Computed values

Calculations on the (1 0 0) facet of orthorhombic vanadium tantalum selenide (VTaSe4) (Cmmm, no. 65) (8.7 Å thick) with WC yield a calculated energy gap of 0.0 eV. Calculations on orthorhombic C2Hf3N (Immm, no. 71) with SevenNet-0 (machine-learned potential) yield a Hill-averaged shear modulus GH of 136.0 GPa, a Young's modulus (Voigt–Reuss–Hill average) of 345.5 GPa, an isotropic Poisson ratio (VRH) of 0.271, a speed of sound (longitudinal, polycrystalline) of 5.781 km s⁻¹, a polycrystalline transverse sound velocity of 3.242 km s⁻¹ and a Debye temperature from elastic wave velocities of 465.8 K. Calculations on neutral Vac_P in zinc-blende indium phosphide (P-rich case, periodic cell with 32 atoms) with GGA-PBEsol yield an E_form of 2.7 eV. Calculations on rock-salt barium sulfide (1 1 0) (20.2 Å thick) with GGA-PBEsol yield a specific surface energy of 0.7 J m-2. With r²SCAN, we obtain for neutral Vac_Ti (site 1 of 2) in NZP-type CaO24P6Ti4 (35-atom simulation cell) a net spin magnetic moment per cell of 4 μ_B and a maximum atom-resolved spin moment of 0.555 μ_B. Calculations on orthorhombic scandium indium nitride (ScIn2N3) (Immm, no. 71) with GGA-PBEsol yield an average volume per atom of 12 Å³/atom. With PBE+D3(BJ), we obtain for a sheet of 3R-tungsten disulfide (R3m, no. 160) (1L) an E_vac − E_CBM of 3.7 eV. Calculations on a sheet of epsilon-gallium telluride (P-6m2, no. 187) (1L) with PBE+rVV10L yield an E_vac − E_VBM of 5.3 eV. Measurements on GaTe (C2/m) find an ionisation energy of 4.95 eV.